DFT-HSE06 run on LiNiScF6 in P4_2nm, tetragonal finished: highest Ni on-site moment magnitude within atom-centered spheres = 1.77 μB
DFT-HSE06 run on NiRuSbO6 in P-31c, trigonal finished: highest Ni on-site moment magnitude within atom-centered spheres = 1.74 μB, highest Ru on-site moment magnitude within atom-centered spheres = 1.60 μB, highest O on-site moment magnitude within atom-centered spheres = 0.11 μB
DFT-HSE06 run on Li3Fe2RhO6 in C2/m, monoclinic finished: highest Fe on-site moment magnitude within atom-centered spheres = 4.04 μB, highest O on-site moment magnitude within atom-centered spheres = 0.22 μB
DFT-HSE06 run on Ca2TiMoO6 in P-1, triclinic finished: highest Mo on-site moment magnitude within atom-centered spheres = 1.02 μB